When RbUO3Cl [P21/m] (+2% uniaxial strain along [100]) is calculated with r2SCAN+SOC, the energy relative to the unstrained cell is 1.128 meV/atom and the uniaxial stress, positive in tension is 0.839 GPa. We ran r²SCAN on tetragonal Mo3 W4 [I4/mmm] (uniaxial ε_[110] = +2%, ε⊥ = 0) and found that its energy relative to the unstrained cell is 9.132 meV/atom and its uniaxial stress, positive in tension is 9.322 GPa. We ran r2SCAN+rVV10 on trigonal As4 Ge1 S1 Te6 [P-3m1] (biaxially strained by +0.5% in the (0001) plane) and found that its energy relative to the unstrained cell is 0.427 meV/atom and its mean in-plane stress, positive in tension is 0.523 GPa. We ran r²SCAN on tetragonal Ca1 F4 Sr1 [P4/mmm] (biaxially strained by -1% in the (001) plane) and found that its energy relative to the unstrained cell is 1.499 meV/atom and its mean in-plane stress, positive in tension is -1.641 GPa. When trigonal Hf1 O6 Sc1 Ta1 [P-31c] (biaxially strained by -2.25% in the (0001) plane) is calculated with r²SCAN, the energy relative to the unstrained cell is 16.43 meV/atom and the mean in-plane stress, positive in tension is -9.608 GPa. We ran MACE-MPA-0 (machine-learned potential) on orthorhombic Co3 Fe1 Ni4 [Immm] (biaxially strained by +1.6% in the (100) plane) and found that its energy relative to the unstrained cell is 3.922 meV/atom and its mean in-plane stress, positive in tension is 3.394 GPa. We ran PET-OMat-S (machine-learned potential) on tetragonal Cl5 Hf2 O1 [I4/mmm] (biaxially strained by +1% in the (001) plane) and found that its energy relative to the unstrained cell is 2.394 meV/atom and its mean in-plane stress, positive in tension is 1.322 GPa. We ran PET-OMAD-S (machine-learned potential) on delta′-Ti2N (biaxially strained by +1.5% in the (110) plane) and found that its energy relative to the unstrained cell is 4.999 meV/atom and its mean in-plane stress, positive in tension is 4.257 GPa. We ran r²SCAN on orthorhombic Ca3 Ge1 O1 [Imma] (+1% [100] uniaxial strain) and found that its energy relative to the unstrained cell is 0.810 meV/atom and its uniaxial stress, positive in tension is 1.238 GPa. We ran vdW-DF3-opt1 on laitakarite (Bi4Se3) [R-3m] (+2% biaxial strain in the (10-10) plane) and found that its energy relative to the unstrained cell is 3.123 meV/atom and its mean in-plane stress, positive in tension is 0.987 GPa. When trigonal Al1 Cu3 Ga1 Hf2 Ni1 [P3m1] (biaxially strained by +2.25% in the (0001) plane) is calculated with PET-OMat-S (machine-learned potential), the energy relative to the unstrained cell is 11.95 meV/atom and the mean in-plane stress, positive in tension is 5.567 GPa. When orthorhombic C1 Si3 Sn4 [Amm2] (+1% equibiaxial strain in (001), other strain components zero) is calculated with GFN1-xTB (tight binding), the energy relative to the unstrained cell is 2.501 meV/atom and the mean in-plane stress, positive in tension is 1.679 GPa. We ran rVV10 on monoclinic C10H10Br4N2Pt [C2/m] (strained +4.5% in shear between [001] and [010]) and found that its energy relative to the unstrained cell is 0.023 meV/atom and its shear stress is 0.022 GPa. When tetragonal Na1 Nb1 O6 W1 [P-42_1m] (biaxially strained by +0.5% in the (001) plane) is calculated with PET-MAD-S 1.6 (machine-learned potential), the energy relative to the unstrained cell is 0.506 meV/atom and the mean in-plane stress, positive in tension is 1.298 GPa. When monoclinic Pb5 Sr1 Te6 [C2/m] (+3% equibiaxial strain in (001), other strain components zero) is calculated with MACE-MPA-0 (machine-learned potential), the energy relative to the unstrained cell is 15.20 meV/atom and the mean in-plane stress, positive in tension is 2.025 GPa. When tetragonal Ag1 Gd1 O1 Se1 [P4/nmm] (biaxially strained by +3% in the (001) plane) is calculated with PET-OMat-S+D3(BJ) (machine-learned potential), the energy relative to the unstrained cell is 14.39 meV/atom and the mean in-plane stress, positive in tension is 3.835 GPa.